According to HSE06 ΔSCF on r²SCAN+rVV10 geometries, a surface Hf atom (bonded to 6 O, and to O of the adsorbate; 1.8 Å below the adsorbate-free surface's top heavy atom) beside intact adsorbed BuPO3H2 on hydroxylated m-HfO2(-111) slab with 2.3 singly coordinated and 2.3 bridge-bonded OH groups per nm² of surface (coverage 0.76 per nm²) (remark: its lab check passed, but had no case like this; its calibration, in a metal, may not carry over; at best metastable, as a reacted form is lower; less sure for a transition metal in a compound) has a Hf 4f7/2 binding energy (referenced to the vacuum level of the adsorbate-free surface, calibrated to one measured line) of 21.44 eV.